Calculated properties

| formula | system | method | remark | average bond length d_avg between surface OH and its 2 coordinating cations [angstrom] | avg. OH Bader charge (at the surface, bound to 2 cations) [e] | average bond length d_avg between surface OH and its 3 coordinating cations [angstrom] | avg. OH Bader charge (at the surface, bound to 3 cations) [e] |
|---|---|---|---|---|---|---|---|
| free-standing (111) slab of monoclinic (P21/c) HfO2 with 5 cation layers | adsorbate density 3 HCl/49 Å² on each face | r²SCAN+rVV10 | not checked against measurements | 2.10 | -0.67 | 2.19 | -0.66 |